ωB97X-D3(BJ) predicts that gaseous VO(OEt)3⁺ (doublet, cation of: triethoxooxovanadium) has a zero-point vibrational energy (ZPVE) of 5.810 eV.

ωB97X-D3(BJ) predicts that gaseous Ti(GeH3)(NMe2)3 (name: tris(dimethylamido)(germyl)titanium) has a zero-point vibrational energy (ZPVE) of 7.363 eV.

ωB97X-D3(BJ) predicts that gaseous CrCp(OH)⁺ (quartet, cation of: (cyclopentadienyl)(hydroxo)chromium) has a zero-point vibrational energy (ZPVE) of 2.691 eV.

ωB97X-D3(BJ) predicts that gaseous BMe2(dmae)⁺ (doublet, in loosely held pieces, cation of: (2-dimethylaminoethoxy)dimethylborane) has a zero-point vibrational energy (ZPVE) of 6.055 eV.

ωB97X-D3(BJ) gives gaseous MnCp(CO)2(NCMe)⁺ (doublet, cation of: (acetonitrile)dicarbonyl(cyclopentadienyl)manganese) a zero-point vibrational energy (ZPVE) of 4.108 eV.

ωB97X-D3(BJ) gives gaseous ScCl2(OtBu)⁺ (doublet, cation of: (tert-butoxo)dichloroscandium) a zero-point vibrational energy (ZPVE) of 3.440 eV.

ωB97X-D3(BJ) gives gaseous BMe2(CH2SiMe3)⁺ (doublet, cation of: dimethyl(trimethylsilylmethyl)borane) a zero-point vibrational energy (ZPVE) of 5.833 eV.

ωB97X-D3(BJ) gives gaseous W(CO)5(PMe3)⁻ (doublet, anion of: pentacarbonyl(trimethylphosphine)tungsten) (remark: more diffuse functions might bind the anion more) a zero-point vibrational energy (ZPVE) of 4.167 eV.

ωB97X-D3(BJ) predicts that gaseous Co(CO)2(NO)(thf)⁻ (doublet, in loosely held pieces, anion of: dicarbonyl(nitrosyl)(tetrahydrofuran)cobalt) has a zero-point vibrational energy (ZPVE) of 3.844 eV.

ωB97X-D3(BJ) gives gaseous Cu(nacnac)(CNMe)⁺ (doublet, cation of: (N,N'-dimethyl-2,4-pentanediiminato)(methyl isocyanide)copper) a zero-point vibrational energy (ZPVE) of 6.575 eV.

ωB97X-D3(BJ) predicts that gaseous GaMe3(thf)⁻ (doublet, in loosely held pieces, anion of: trimethyl(tetrahydrofuran)gallium) (remark: the ion is at best metastable) has a zero-point vibrational energy (ZPVE) of 6.088 eV.

ωB97X-D3(BJ) gives gaseous CoCl2(AsH3)⁻ (triplet, in loosely held pieces, anion of: (arsine)dichlorocobalt) a zero-point vibrational energy (ZPVE) of 0.690 eV, a lowest harmonic vibrational frequency of 18 cm⁻¹ and an ω_max (harmonic) of 2292 cm⁻¹.